Q: What does HSE06 give for As on Sr's site in cubic SrTiO3 [Pm-3m] (with the pure elements as reservoirs) (remark: not checked against measurements)?
A: The defect formation energy E^f for a mid-gap Fermi level is 4.52 eV, the energetically most favorable charge state, Fermi level halfway between VBM and CBM is 1 e and the defect formation energy of the +1 charge state for EF at the valence band edge is 2.85 eV.

Task: estimate the HSE06 result for Hf on the Zn site in indium gallium zinc oxide (ZnInGaO₄) [No. 160] (chemical potentials referenced to the elemental phases) (remark: a hybrid suits this metal reservoir poorly; not checked against measurements).
Answer: defect formation energy E^f for a mid-gap Fermi level -6.61 eV, energetically most favorable charge state, Fermi level halfway between VBM and CBM 2 e and defect formation energy of the +2 charge state for EF at the valence band edge -9.65 eV

Q: What does HSE06 give for C at an interstitial site in 2H-tungsten diselenide [No. 194] (chemical potentials referenced to the elemental phases) (remark: a lower state may be missing; not checked against measurements)?
A: The defect formation energy E^f for a mid-gap Fermi level is 3.73 eV, the energetically most favorable charge state, Fermi level halfway between VBM and CBM is 0.00 e, the defect formation energy of the 0 charge state for EF at the valence band edge is 3.73 eV, the defect formation energy of the -1 charge state for EF at the valence band edge is 4.54 eV and the defect formation energy of the -2 charge state for EF at the valence band edge is 5.72 eV.

Task: estimate the rev-vdW-DF2 with HSE06 band edges result for Re on the Mo site in 2H-molybdenum disulfide [No. 194] (chemical potentials referenced to the elemental phases) (remark: not checked against measurements).
Answer: defect formation energy E^f for a mid-gap Fermi level 1.63 eV and energetically most favorable charge state, Fermi level halfway between VBM and CBM 1 e

Q: What does HSE06 give for Sb on Hf's site in HfZrO4 [P21] (an ordered alloy, with the pure elements as reservoirs) (remark: a hybrid suits this metal reservoir poorly; not checked against measurements)?
A: The defect formation energy E^f for a mid-gap Fermi level is 7.51 eV, the energetically most favorable charge state, Fermi level halfway between VBM and CBM is 1 e, the defect formation energy of the +1 charge state for EF at the valence band edge is 4.64 eV and the defect formation energy of the -1 charge state for EF at the valence band edge is 11.16 eV.

Task: estimate the r2SCAN with HSE06 band edges result for Si on the Ga site in monoclinic gallium oxide (Wyckoff position 4i, 4-fold coordinated by O at 1.85 Å on average, Δμi = 0 for all elements (elemental references)) (remark: not checked against measurements).
Answer: defect formation energy E^f for a mid-gap Fermi level -3.27 eV and energetically most favorable charge state, Fermi level halfway between VBM and CBM 1 e

Task: estimate the rev-vdW-DF2 with HSE06 band edges result for P at an interstitial site in zinc-blende cadmium sulfide [No. 216] (chemical potentials referenced to the elemental phases) (remark: a lower state may be missing; not checked against measurements).
Answer: defect formation energy E^f for a mid-gap Fermi level 2.40 eV and energetically most favorable charge state, Fermi level halfway between VBM and CBM 1 e

Task: estimate the HSE06 result for Si on the Zr site in monoclinic zirconia [No. 14] (chemical potentials referenced to the elemental phases) (remark: a hybrid suits this metal reservoir poorly; not checked against measurements).
Answer: defect formation energy E^f for a mid-gap Fermi level 4.59 eV, energetically most favorable charge state, Fermi level halfway between VBM and CBM 0.00 e, defect formation energy of the 0 charge state for EF at the valence band edge 4.59 eV, defect formation energy of the -1 charge state for EF at the valence band edge 9.32 eV and defect formation energy of the -2 charge state for EF at the valence band edge 14.19 eV

Task: estimate the r2SCAN with HSE06 band edges result for N at an interstitial site in CuAu-I GaAlAs₂ (ordered alloy, chemical potentials referenced to the elemental phases) (remark: a lower state may be missing; not checked against measurements).
Answer: defect formation energy E^f for a mid-gap Fermi level 1.77 eV and energetically most favorable charge state, Fermi level halfway between VBM and CBM 0.00 e

Task: estimate the HSE06 result for Ru at an interstitial site in ferroelectric lithium tantalate [No. 161] (chemical potentials referenced to the elemental phases) (remark: a lower state may be missing; a hybrid suits this metal reservoir poorly; not checked against measurements).
Answer: defect formation energy E^f for a mid-gap Fermi level 1.10 eV, energetically most favorable charge state, Fermi level halfway between VBM and CBM 3 e, defect formation energy of the +4 charge state for EF at the valence band edge -9.41 eV, defect formation energy of the +3 charge state for EF at the valence band edge -7.13 eV, defect formation energy of the +2 charge state for EF at the valence band edge -4.32 eV and defect formation energy of the 0 charge state for EF at the valence band edge 5.03 eV

Task: estimate the rev-vdW-DF2 with HSE06 band edges result for C on Se's site in zinc-blende ZnSe [F-43m] (with the pure elements as reservoirs) (remark: not checked against measurements).
Answer: defect formation energy E^f for a mid-gap Fermi level 4.95 eV and energetically most favorable charge state, Fermi level halfway between VBM and CBM -1 e

Q: What does r2SCAN with HSE06 band edges give for Re on Si's site in diamond cubic Si [Fd-3m] (with the pure elements as reservoirs) (remark: not checked against measurements)?
A: The defect formation energy E^f for a mid-gap Fermi level is 2.79 eV and the energetically most favorable charge state, Fermi level halfway between VBM and CBM is -1 e.

Task: estimate the rev-vdW-DF2 with HSE06 band edges result for interstitial Cu in wurtzite ZnO [P63mc] (with the pure elements as reservoirs) (remark: a lower state may be missing; not checked against measurements).
Answer: defect formation energy E^f for a mid-gap Fermi level 1.94 eV and energetically most favorable charge state, Fermi level halfway between VBM and CBM 1 e

Task: estimate the HSE06 result for a substitutional Mn atom in diamond (carbon) (chemical potentials referenced to the elemental phases) (remark: a hybrid suits this metal reservoir poorly; not checked against measurements).
Answer: defect formation energy E^f for a mid-gap Fermi level 7.49 eV, energetically most favorable charge state, Fermi level halfway between VBM and CBM 0.00 e, defect formation energy of the +1 charge state for EF at the valence band edge 6.11 eV, defect formation energy of the 0 charge state for EF at the valence band edge 7.49 eV and defect formation energy of the -1 charge state for EF at the valence band edge 10.59 eV

Q: What does HSE06 give for Sb on the P site in cubic gallium phosphide (chemical potentials referenced to the elemental phases) (remark: not checked against measurements)?
A: The defect formation energy E^f for a mid-gap Fermi level is 1.17 eV, the energetically most favorable charge state, Fermi level halfway between VBM and CBM is 0.00 e and the defect formation energy of the 0 charge state for EF at the valence band edge is 1.17 eV.

Task: estimate the rev-vdW-DF2 with HSE06 band edges result for Pb on the Al site in alpha-alumina [No. 167] (chemical potentials referenced to the elemental phases) (remark: not checked against measurements).
Answer: defect formation energy E^f for a mid-gap Fermi level 9.32 eV and energetically most favorable charge state, Fermi level halfway between VBM and CBM 0.00 e